{"compound": "Ti2SbTe2", "space_group": "R-3m", "system": "neutral Te vacancy (V_Te), pure-element reservoirs, 35-atom supercell", "method": "rVV10", "formation energy E_f [eV]": 2.42}
{"compound": "TaWSSe3", "space_group": "P-6m2", "system": "Nb substituting for Ta, 1 in 6", "method": "HSE06 hybrid DFT", "density of states within about 0.4 eV of the Fermi energy [states/eV per atom]": 0.335}
{"compound": "GaNbO4", "space_group": "P2/c", "system": "(010) surface, 5.6 Å film", "method": "DFT (PBEsol)", "remark": "doubtful: the cells may differ in a second way, such as a distortion that only some of them made, so their differences needn't come from the stated change", "surface formation energy [J m⁻²]": 0.61}
{"compound": "Mg2ZrIr3 intermetallic", "space_group": "Cmmm", "method": "BEEF-vdW", "ΔH_f [eV/atom]": -0.66}
{"compound": "Mg4IrRhSn2 intermetallic", "space_group": "P-6m2", "system": "Co on the Rh site (Co_Rh), 1 of 4 replaced", "method": "HSE06 hybrid DFT", "substitutional energy [eV]": 2.45}
{"compound": "SrIr2B2", "space_group": "Fddd", "system": "C substituting for B, 1 in 12", "method": "rev-vdW-DF2", "remark": "doubtful: it includes the strain energy of another functional's geometry", "substitutional energy [eV]": 1.56}
{"compound": "ZrTi2Fe3 intermetallic", "space_group": "P4/mmm", "system": "(110) face, 4.2 Å thick layer", "method": "BEEF-vdW", "remark": "doubtful", "density of states within about 0.2 eV of the Fermi energy [states/eV per atom]": 1.272, "spin polarisation near the Fermi level [%]": -42.53, "largest local magnetic moment (spin contribution) [μ_B]": 1.417}
{"compound": "zinc rhenium fluoride (ZnReF6)", "space_group": "R-3", "system": "Al on the Zn site (Al_Zn), 1 of 4 replaced", "method": "r2SCAN meta-GGA", "remark": "doubtful", "substitutional energy [eV]": -2.25}
{"compound": "Mo2C (dimolybdenum carbide)", "space_group": "R-3m", "system": "(11-20) face, 5.9 Å thick layer", "method": "PET-OMat-S (machine-learned potential)", "surface formation energy [J m⁻²]": 2.86}
{"compound": "TaCuAl2 intermetallic", "space_group": "P4/mmm", "method": "SCAN", "density of states within about 0.4 eV of the Fermi energy [states/eV per atom]": 0.263}
{"compound": "Co2PtNi8 intermetallic", "space_group": "C2/m", "system": "(001) face, 10.7 Å thick layer", "method": "MACE-MPA-0 (machine-learned potential)", "surface formation energy [J m⁻²]": 2.90}
{"compound": "strontium calcium phosphide (Sr2CaP4)", "space_group": "Fdd2", "system": "(010) face, 12.8 Å thick layer", "method": "r2SCAN meta-GGA", "surface formation energy [J m⁻²]": 0.58}